Computed values

interstitial H near the interface of amorphous HfO2 on amorphous In2O3 (3.2 Å into the amorphous In2O3 from interface 1, bonded to 1 O at charge +1, bonded to 1 In at charge -1) was studied in HSE06 (remark: one site in one model; a metastable level; includes a wider rearrangement of the stack; not converged with the cell's size; this method missed its lab check), where its transition level above valence band of amorphous In2O3 (0/-1) equals 0.56 eV, its transition level below conduction band of amorphous In2O3 (0/-1) equals 1.48 eV, its transition level above valence band of amorphous HfO2 (0/-1) equals 0.80 eV and its transition level below conduction band of amorphous HfO2 (0/-1) equals 4.75 eV.